Ag1 Cu1 Hg1 I4 (space group P222, no. 16) (+1.6% biaxial strain in the (100) plane) was studied in GGA-PBE, where its lattice constant a equals 6.156 Å, its lattice constant b equals 6.524 Å, its lattice constant c equals 6.641 Å, its density equals 5.477 g/cm³, its mean distance to the nearest neighbour equals 2.707 Å and its shortest distance from Cu to its first shell of neighbours equals 2.637 Å.